Simulation summary

Task: estimate the DFT-PBEsol result for HfMoN2 (space group No. 187).
Answer: elastic modulus C13 176.3 GPa, elastic modulus C33 665.9 GPa, elastic modulus C44 194.2 GPa, polycrystalline Poisson's ratio ν (Hill average) 0.242, speed of sound (longitudinal, polycrystalline) 7.008 km s⁻¹ and polycrystalline transverse sound velocity 4.088 km s⁻¹

Task: estimate the DFT-PBE result for BeCd2Mg2Te5 (space group No. 160).
Answer: elastic modulus C13 25.26 GPa, elastic modulus C33 71.48 GPa, elastic modulus C44 12.28 GPa, polycrystalline Poisson's ratio ν (Hill average) 0.334, speed of sound (longitudinal, polycrystalline) 3.457 km s⁻¹ and polycrystalline transverse sound velocity 1.728 km s⁻¹

Task: estimate the DFT-PBEsol result for C2SiTi (space group No. 160).
Answer: elastic modulus C13 102.7 GPa, elastic modulus C33 371.6 GPa, elastic modulus C44 23.73 GPa and polycrystalline Poisson's ratio ν (Hill average) 0.349

Task: estimate the DFT-PBE result for Al2CS (space group R3m).
Answer: elastic modulus C13 30.02 GPa, elastic modulus C33 139.5 GPa and elastic modulus C44 42.22 GPa

Task: estimate the DFT (LDA) result for IPZr (space group No. 156).
Answer: elastic modulus C13 8.60 GPa, elastic modulus C33 51.62 GPa, elastic modulus C44 15.06 GPa and polycrystalline Poisson's ratio ν (Hill average) 0.206

Task: estimate the DFT-PBEsol result for HfN2W (space group No. 187).
Answer: elastic modulus C13 163.0 GPa, elastic modulus C33 646.5 GPa, elastic modulus C44 200.1 GPa, polycrystalline Poisson's ratio ν (Hill average) 0.232, speed of sound (longitudinal, polycrystalline) 6.316 km s⁻¹ and polycrystalline transverse sound velocity 3.733 km s⁻¹